{"formula": "CuSbTe₂", "sg": "Cmmm", "xc": "PET-MAD-S 1.6 (machine-learned potential)", "Hill shear modulus [GPa]": 30.62, "E_Hill [GPa]": 78.41, "Poisson's ratio from the Hill-averaged bulk and shear moduli": 0.280, "polycrystalline longitudinal sound velocity [km/s]": 3.749, "S-wave velocity of the polycrystalline material [km/s]": 2.071, "Debye temperature (elastic) [K]": 233.1, "measured": "CuSbTe2 (phase not stated): Debye temperature 175 K"}
{"formula": "PbInYCl₆", "sg": "P312", "xc": "SevenNet-0 (machine-learned potential)", "Hill shear modulus [GPa]": 4.50, "E_Hill [GPa]": 12.40, "C11 [GPa]": 28.67, "C12 [GPa]": 21.18, "C13 [GPa]": 12.31, "C33 [GPa]": 15.88}